* TaCu [P6_3/mmc, no. 194]: revPBE formation energy from the elements 0.6 eV atom⁻¹
* Pb5Si3C4 [Pm]: LDA (remark: doubtful: it includes the strain energy of another functional's geometry) formation energy from the elements 1.0 eV atom⁻¹
* BiAlO3 [P3m1]: PBE+D3(BJ) formation energy from the elements -1.8 eV atom⁻¹
* KLaHf2O6 [Amm2, no. 38]: RPBE formation energy from the elements -3.2 eV atom⁻¹
* GaScInN3 [Imm2]: revTPSS (remark: doubtful: it includes the strain energy of another functional's geometry) formation energy from the elements -0.6 eV atom⁻¹
* Hg4SSe3 [P3m1]: MS2 (remark: doubtful: it includes the strain energy of another functional's geometry) formation energy from the elements -0.2 eV atom⁻¹
* ZrSiC2 [P3m1, no. 156]: PBEsol formation energy from the elements 0.0 eV atom⁻¹
* Hf2SnSe6 [P-3m1, no. 164]: r2SCAN+rVV10 formation energy from the elements -1.2 eV atom⁻¹
* Cd3SSeTe [P3m1]: PBEsol formation energy from the elements -0.5 eV atom⁻¹
* AlGaAs2 [Cm, no. 8], Cm-ordered, unlike-pair fraction 50%: PBE (remark: doubtful: it includes the strain energy of another functional's geometry) formation energy from the elements -0.4 eV atom⁻¹
* InGaAsSb [Pmm2, no. 25]: LDA formation energy from the elements -0.2 eV atom⁻¹
* MoReC2Te2 [P2/m, no. 10]: PBE (remark: doubtful: it includes the strain energy of another functional's geometry) formation energy from the elements 0.8 eV atom⁻¹
* rock-salt sodium bromide [Fm-3m, no. 225]: WC formation energy from the elements -1.7 eV atom⁻¹; vs experiment: formation enthalpy = -361 kJ/mol (cubic, 298 K)
* CoRuV4 [P4/mmm, no. 123]: PBEsol formation energy from the elements 0.4 eV atom⁻¹
* TiNbMo4 [P2/m, no. 10]: PET-OMAD-S (machine-learned potential) formation energy from the elements -0.1 eV atom⁻¹
* ZrPtS2Se2 [P-3m1]: PBE (remark: doubtful: it includes the strain energy of another functional's geometry) formation energy from the elements -1.0 eV atom⁻¹
* Hf2Zr3Se10 [R-3m, no. 166]: MACE-MPA-0 (machine-learned potential) formation energy from the elements -1.1 eV atom⁻¹
* Ag3Au5 [I4/mmm]: SevenNet-l3i5 (machine-learned potential) formation energy from the elements -0.1 eV atom⁻¹
* TiV2As [I4/mcm]: PBE formation energy from the elements -0.2 eV atom⁻¹
* FePt2Ni2 [Imm2]: PET-OMat-S (machine-learned potential) formation energy from the elements -0.1 eV atom⁻¹
* TaVO5 [Pm]: PBE formation energy from the elements -2.5 eV atom⁻¹
* In2Au3Sn2 [C2/m, no. 12]: PET-OMat-S (machine-learned potential) (remark: doubtful: it relaxed to a cell whose proportions differ from the given one's by over 8%) formation energy from the elements -0.2 eV atom⁻¹
* Pt2GeSi [P4/mmm, no. 123]: r2SCAN (remark: doubtful: it includes the strain energy of another functional's geometry) formation energy from the elements -0.2 eV atom⁻¹
* B2 NiMn [Pm-3m]: PET-OMat-S (machine-learned potential) formation energy from the elements -0.1 eV atom⁻¹
* MnFePtAl [F-43m, no. 216]: MACE-MPA-0 (machine-learned potential) formation energy from the elements -0.5 eV atom⁻¹
* CsAlSe2 [Fd-3m, no. 227]: PBEsol formation energy from the elements -0.8 eV atom⁻¹
* SrCdS2O8 [Amm2, no. 38]: SevenNet-l3i5 (machine-learned potential) formation energy from the elements -1.8 eV atom⁻¹
* PbAl2TiO6 [I-42m, no. 121]: LAK (remark: doubtful: it includes the strain energy of another functional's geometry) formation energy from the elements -2.6 eV atom⁻¹
* calcite-type indium borate: PBE formation energy from the elements -2.0 eV atom⁻¹
* GaIn2N3 [P3m1, no. 156]: PBEsol formation energy from the elements -0.1 eV atom⁻¹
* SrCaHfRuO6 [I-4, no. 82]: MACE-MPA-0 (machine-learned potential) formation energy from the elements -2.7 eV atom⁻¹
* Li2Pd3SO8 [R-3m, no. 166]: PBE formation energy from the elements -0.8 eV atom⁻¹